Simulation summary

AlₓGa₁₋ₓSb (x = 0.25)/AlₓGa₁₋ₓSb (x = 0.375) heterojunction grown on GaSb(001) by HSE06 + spin-orbit coupling → conduction band offset ΔEc (positive if lower in Al₀.₂₅Ga₀.₇₅Sb) 0.125 eV, valence band offset ΔEv (positive if lower in Al₀.₃₇₅Ga₀.₆₂₅Sb) 0.053 eV, calculated Eg(Al₀.₂₅Ga₀.₇₅Sb) 0.880 eV, calculated Eg(Al₀.₃₇₅Ga₀.₆₂₅Sb) 1.058 eV
β-Al0.75Ga1.25O3/β-Al0.25Ga1.75O3 on β-Al0.25Ga1.75O3(−201) by a dielectric-dependent hybrid + spin-orbit coupling → conduction band offset ΔEc (positive if lower in β-Al₀.₇₅Ga₁.₂₅O₃) -0.407 eV, calculated Eg(β-Al₀.₇₅Ga₁.₂₅O₃) 5.817 eV, calculated Eg(β-Al₀.₂₅Ga₁.₇₅O₃) 5.306 eV
Si₁₋ₓGeₓ (x = 0.0625)/Si₁₋ₓGeₓ (x = 0.25) heterojunction grown on Ge(001) by HSE06 + spin-orbit coupling → conduction band offset ΔEc (positive if lower in Si₀.₉₃₇₅Ge₀.₀₆₂₅) 0.151 eV, valence band offset ΔEv (positive if lower in Si₀.₇₅Ge₀.₂₅) -0.083 eV, calculated Eg(Si₀.₉₃₇₅Ge₀.₀₆₂₅) 0.468 eV, calculated Eg(Si₀.₇₅Ge₀.₂₅) 0.537 eV
PbHfₓSn₁₋ₓO₃ (x = 0.5)/BaHfₓSn₁₋ₓO₃ (x = 0.25) heterojunction grown on PbHf₀.₅Sn₀.₅O₃(001) by a dielectric-dependent hybrid + spin-orbit coupling (remark: this method failed a lab check: barrier for electrons) → conduction band offset ΔEc (positive if lower in PbHf₀.₅Sn₀.₅O₃) 0.101 eV